DFT results

- Σ75 (3 4̄ 0)/(2 1̄1 10) asymmetric GB (52.2°) of CsCl-type NiAl with Al occupying Ni sites, areal antisite concentration of 3.25 nm⁻², lowest-energy geometry obtained: PBEsol + Landauer transport (remark: the same calculation in r2SCAN missed its lab check on pure metals' clean boundaries; includes any change in the boundary's own structure; may not be converged) excess specific resistance relative to the clean boundary 0.052 fΩ m²
- indium-doped Si₃Ge (P-4m2) with [In_Ge] = 1.5×10²¹ cm⁻³ (12.5% of that sublattice), atomically ordered alloy, neutral dopants on a regular lattice, r2SCAN cell of the dopant-free crystal, SOC off: HSE06 on r2SCAN geometries (remark: this method missed its lab check) calculated ΔE_g (undoped host, same hole density, jellium background) -0.002 eV, m*_h,opt of the undoped host at matched carrier density with jellium compensation 0.374 mₑ, unscreened plasma energy of the pristine host with as many holes and a uniform compensating background charge 2.36 eV
- amorphous oxide with a metal composition of In:Ga:Zn = 5:1:3, O atom (bonded to 4 In; 3.50 Å from the defect) at an O vacancy (charge +2; the missing O was bonded to 4 In; nearest metals In at 2.1 Å, In at 2.4 Å, In at 2.5 Å, In at 2.6 Å and Zn at 3.7 Å): r2SCAN (remark: not checked against measurements; a learned potential made the glass; without the cell's charged background, about 0.2 eV higher per unit of positive charge; with the core hole its sign may differ) initial-state O 1s binding energy relative to the average for oxygen in the defect-free film 0.09 eV, initial-state O 1s core-level binding energy shift relative to the same atom in the defect-free structure 0.04 eV
- platinum (Pt) [Fm3̄m, no. 225]: PBEsol (remark: not checked against measurements) bulk ballistic conductance per unit area along [001] at 300 K 2.19 ×10¹⁵ S/m²
- *CCHO + *O → *CCO + *OH on Mo(321): r2SCAN+rVV10//rev-vdW-DF2 (remark: the same calculation in rev-vdW-DF2 missed its lab check) activation energy E_a (reference: reactants adsorbed separately) 1.72 eV
- clean Cu(111), reaction Ru(EtCp)(dmpd) → Ru(dmpd)* + EtCp* (Ru(EtCp)(dmpd) = (2,4-dimethylpentadienyl)(ethylcyclopentadienyl)ruthenium), 0.88 nm² supercell, gas pressure 10 Pa: transition-state theory on optB88-vdW//r2SCAN+rVV10 (remark: r2SCAN+rVV10 missed its lab check on sticking probabilities; crowded by its periodic images; the saddle covers only part of the step; with estimated vibrations) decadic logarithm of the rate coefficient in s⁻¹ for reaction out of the adsorbed state at 250 °C -1.8
- wurtzite AlN with Ca on 12.5% of the cation sites and Zr on 12.5% of the cation sites, stress-free, one quasi-random Al36Ca6Zr6N48 cell, lowest unconstrained path found for polarization reversal in 48 formula units: LDA (remark: not checked against measurements) energy barrier for polarization reversal 55.0 meV per formula unit
- amorphous HfO2 between TiN(001) electrodes, Hf atom (bonded to 7 O at 2.08 to 2.83 Å; 2.3 Å from the defect's centre; 3.0 Å into the amorphous HfO2 from the electrode's outer plane) at an O vacancy (4.3 Å into the amorphous HfO2 from the electrode's outer plane) in a stack: LAK ΔSCF on r2SCAN geometries (remark: atoms' shifts narrowly missed their lab check; one small model of the interface; the stack has a lower, rebuilt form; a final state screened by an electron from the metal, up to 1 eV under the poorly screened one; the oxide's binding energies are probably too high) Hf 4f binding energy relative to gas-phase HfF₄ (solid referenced to the Fermi level, gas to the vacuum level) -7.96 eV
- amorphous oxide with a metal composition of In:Ga:Zn = 1:1:2, O atom (bonded to 2 Ga and 1 Zn; 3.65 Å from the defect) at interstitial H (charge -1; as a hydroxyl; nearest metals Zn at 2.3 Å, Zn at 2.3 Å, Ga at 2.5 Å, Ga at 2.8 Å and In at 3.0 Å): r2SCAN (remark: not checked against measurements; a learned potential made the glass; metals trap two of the electrons, and in HSE06 such forms are almost never as stable as charge +1; without the cell's charged background, about 0.2 eV higher per unit of positive charge; with the core hole its sign may differ) initial-state O 1s binding energy relative to the average for oxygen in the defect-free film -0.12 eV, initial-state O 1s core-level binding energy shift relative to the same atom in the defect-free structure -0.05 eV
- 5-atom Au cluster on Ru(0001), with a full layer of H in fcc hollows, prior to any reaction with the substrate: RPBE (remark: the same calculation in r2SCAN+rVV10 missed its lab check; rests on an intact structure that is metastable against reacting with the surface; the flat form isn't level) energy of the heaped or upright form less the flat-lying form -0.13 eV
- calcium fluoride (CaF₂) [Fm3̄m, no. 225], fluorite structure, uniaxial tension along [111], all other stress components relaxed: HSE06 on r2SCAN geometries (remark: past the first instability in r2SCAN; on a coarse k-mesh that may miss the band edges) bandgap at the r2SCAN peak stress 9.23 eV
- gas-phase reaction SnMe(NMe2)3 → SnHMe(NMe2)2 + MeN=CH2: PBE0-D3(BJ) (remark: not checked against measurements) one-step activation enthalpy at 298 K 230.5 kJ mol⁻¹, entropy of activation at 298 K and 1 bar (one step) -10 J/(mol K)
- amorphous SiO₂ with 4.1 OH per 100 Å² of surface, reaction O-H* + MoO2Cl2 → O-MoO2Cl* + HCl at a full inhibitor layer of CF3COOH (bound by CF3COOH + OH* → C2O2F3* + H2O; 3.4 per nm²), less one molecule per cell,, supercell area of 1.45 nm²: HSE06-D3(BJ)//r2SCAN+rVV10 (remark: not checked against measurements; one patch of a glass that a learned potential made; the slab has a lower form) saddle-point energy relative to the isolated reactants 0.32 eV, ΔE‡ (from the adsorbed state) 1.09 eV, energy change of reaction from isolated reactants to adsorbed products -0.26 eV, ΔE_rxn (separated reactants → separated products) 0.09 eV
- the reaction Ti(CH3)(Cp)* → Ti(Cp)* + CH3* on Si-terminated C54-TiSi2(111): harmonic transition-state theory on rev-vdW-DF2 (remark: this method missed its lab check on barriers) lg(k_fwd/s⁻¹) at 200 °C 11.6, lg(k_fwd/s⁻¹) at 300 °C 11.8, lg(k_fwd/s⁻¹) at 400 °C 12.0, common logarithm of the rate constant of the back reaction in s⁻¹ per site, at 300 °C and unit coverages 1.5
- amorphous In-Ga-Zn oxide (In:Ga:Zn = 3:1:2), O atom (bonded to 3 In and 1 Zn at 1.94 to 2.33 Å), defect-free, quenched sample 1: r2SCAN (remark: such values missed their lab check; a learned potential made the glass) ¹⁷O NMR quadrupolar coupling parameter C_Q 1.72 MHz, η (EFG) 0.72
- wurtzite gallium nitride, C replacing Ga (C_{Ga}): DD-RSH-CAM + a hydrogenic model with r2SCAN's band mass (remark: this method missed its lab check) trap level E_t − E_v (+1/0) 3.61 eV, trap depth E_c − E_t (+1/0) 0.03 eV [expt.: GaN (P63mc): defect level below the conduction band = 0.4 eV (for C, donor, tentatively C on Ga site)]
- IGZO (InGaZnO₄) [P2/m, no. 10], Ga-on-Zn antisite neighboring an O vacancy defect (Ga_{Zn}–Vac_{O}), cations ordered, O site, first shell of 3 In + 1 Zn with mean distance 2.12 Å, m_tot = 1 μB at q = +2 and 0 μB at q = +1, metastable (not lowest-energy) state at q = +1: HSE06 (remark: one charge is never the lowest (negative U); the pair isn't bound at some charges) configuration coordinate displacement ΔQ for the +2/+1 transition 7.65 amu^½ Å, ΔR_max between charge states +2 and +1 0.84 Å
- Heusler Pd₂HfAl [Fm3̄m, no. 225], r²SCAN geometry: r2SCAN + Boltzmann transport with a constant mean free path (remark: this method missed its lab check; the lattice has imaginary phonons at 295 K in one or more functionals; the bands' parts of the mean Hall coefficient nearly cancel, so unequal scattering could change even its sign) Hall carrier density at 295 K from the absolute value of the average Hall coefficient 50.8 ×10²² cm⁻³, Hall mobility at 295 K normalized to a 1 nm mean free path 0.110 cm2/V·s
- a 6-atom Au cluster on bare MgO(100), lowest form found, unreacted with the surface: rev-vdW-DF2 (remark: the same calculation in r2SCAN+rVV10 missed its lab check; a larger cell may hold a lower, longer shape) energy per atom to break the cluster up completely into isolated adatoms on the surface 1.25 eV, formation energy per atom relative to the bulk metal 1.04 eV, cluster binding energy per atom with respect to atoms in vacuum (> 0 if bound) 2.33 eV, fragmentation energy into adsorbed clusters of 4 and 2 atoms 1.14 eV, fragmentation energy into adsorbed clusters of 3 and 3 atoms 2.46 eV
- a-In-Zn-O (cation ratio In:Zn = 2:1), In atom (bonded to 6 O; 3.43 Å from the defect) at an O vacancy holding one H (charge +1; as H on metal; the missing O was bonded to 3 In and 1 Zn; nearest metals Zn at 1.8 Å, In at 2.1 Å, In at 2.3 Å, In at 2.6 Å and In at 3.4 Å): HSE06 on r2SCAN geometries (remark: such values missed their lab check, which had only other elements; a learned potential made the glass) C_Q (e²qQ/h) of ¹¹⁵In -105 MHz
- Ti_4 cluster on 1L-WSe₂, putative global minimum, unreacted with the surface: r2SCAN+rVV10 (remark: this method missed its lab check) energy per atom to break the cluster up completely into isolated adatoms on the surface 1.21 eV, formation energy per atom relative to the bulk metal 2.12 eV, cluster binding energy per atom with respect to atoms in vacuum (> 0 if bound) 2.75 eV, fragmentation energy into adsorbed clusters of 2 and 2 atoms 3.04 eV
- molybdenum disilicide (MoSi₂) [I4/mmm, no. 139], Si vacancy defect (Vac_{Si}): PBEsol + dilute-defect thermodynamics (remark: not checked against measurements; may not be converged with the cell's size) effective energy of formation of the defect at low temperature, stoichiometric crystal 2.43 eV
- titanium trialuminide (Al₃Ti) [I4/mmm, no. 139], freestanding 1.07-nm-thick (001)-oriented thin film, D022 structure, 5 atomic layers, both faces Al-terminated: r2SCAN (remark: this method missed its lab check on elements' work functions) workfunction ϕ 4.23 eV
- amorphous In-Ga-Zn oxide (In:Ga:Zn = 10:1:1), In atom (neighbours O at 1.97, 2.09, 2.10, 2.23 and 2.33 Å; nearest metal In at 3.13 Å; 2.97 Å from the defect) at interstitial H (charge 0; as H on metal; nearest metals Zn at 1.8 Å, In at 2.4 Å, Ga at 2.7 Å, In at 3.0 Å and Ga at 3.1 Å): r2SCAN (remark: a learned potential made the glass; this method's Ga and In couplings were 30 to 70% too small in two measured radicals; the isotropic part lacks core polarization; this form is never the stable one in HSE06) A_iso(¹¹⁵In) -25.1 MHz, ¹¹⁵In hyperfine coupling tensor principal component (smallest in magnitude) -24.0 MHz, principal ¹¹⁵In hyperfine coupling constant of intermediate magnitude -24.6 MHz, principal hyperfine parameter A_ii of ¹¹⁵In (largest in magnitude) -26.6 MHz
- Al(C2H5)(dmap) adsorbed on Al-terminated θ-CuAl2(001), dmap: 1-dimethylamino-2-propoxide: RPBE//rev-vdW-DF2 (remark: the same calculation in rev-vdW-DF2 missed its lab check) formation energy referenced to solid Al and gas-phase CH₄, H₂O, NH₃ and H₂ 5.74 eV
- ZnTe [F-43m], interstitial H: HSE06 (remark: spin-orbit coupling matters here, and is left out) trap level E_t − E_v (+1/-1) 1.10 eV, trap depth E_c − E_t (+1/-1) 1.23 eV
- gas-phase reaction MoOF4 + SiF(OSiH3)3 → Mo(OSi(OSiH3)3)F5, second reactant: a molecular model of a fluoride; surface modeled: silica: ωB97M-V//ωB97X-D3(BJ) (remark: not checked against measurements) 298 K reaction enthalpy 40.4 kJ mol⁻¹, ΔG_rxn (100 °C, 1 bar) 104.1 kJ mol⁻¹, ΔG_rxn (200 °C, 1 bar) 121.8 kJ mol⁻¹, ΔG_rxn (300 °C, 1 bar) 139.5 kJ mol⁻¹, ΔG_rxn (400 °C, 1 bar) 157.1 kJ mol⁻¹
- Si + V system (two neutral atoms in free space), lowest-energy electronic solution found, head-on encounter, energy as E_CM: scalar-relativistic MP2 (remark: not checked against measurements) r_min(E = 1 eV) 1.743 Å, r_min(E = 3 eV) 1.619 Å, r_min(E = 10 eV) 1.402 Å, r_min(E = 30 eV) 1.163 Å, r_min(E = 100 eV) 0.916 Å, r_min(E = 300 eV) 0.672 Å
- corundum (alumina), P replacing Al (P_{Al}), defect charge -2, P in a relaxed off-site position, scattering by free carriers excluded, 1e20 defects per cm³, mean over crystal directions: HSE06 (partly with r2SCAN force constants) + T-matrix and Boltzmann transport (remark: the same calculation in r2SCAN missed its lab check on dopants that give free carriers; the defect's scattering is probably a little low) phononic thermal conductivity k_ph at 200 K 39.2 W/m·K, phononic thermal conductivity k_ph at 400 K 19.2 W/m·K, phononic thermal conductivity k_ph at 600 K 13.5 W/m·K
- bare (1̄11) surface of the monoclinic polymorph of HfO₂, ordered monolayer of the thiol C10H5F17S (R-SH → RS* + H*, R = 1H,1H,2H,2H-perfluorodecyl, H* on a surface anion): rev-vdW-DF2 (remark: not checked against measurements; a small difference, which magnifies errors; at one density or more, protons moved, so the layer isn't quite the equation's product) grafting energy per additional molecule between grafting densities of 2.29 and 3.44 nm⁻² (negative = favourable) -1.4 eV
- short-circuited WN(0001)/Al₀.₆₇Sc₀.₃₃N(0001)/WN(0001) capacitor with a wurtzite film and W-terminated electrodes, 8 cation layers, cation-ordered alloy with the minority species in zigzag chains, NiAs-structured WN strained into lattice match with the film, sharp-interface monodomain model: r2SCAN+rVV10 (remark: not checked against measurements) lower principal epitaxial strain of the electrode on the film (tensile positive) -0.3 %, higher principal epitaxial strain of the electrode on the film (tensile positive) 0.2 %
- coincidence interface of tetragonal MoSi2(110) with Ru(0001), domain matching at 7:19 surface unit cells, 4.2° twist, Ru carrying strains of 1.6% and 1.3%: RPBE (remark: not checked against measurements; an idealized interface) W_sep, cleavage plane in MoSi₂ behind its interfacial layer 3.24 J/m²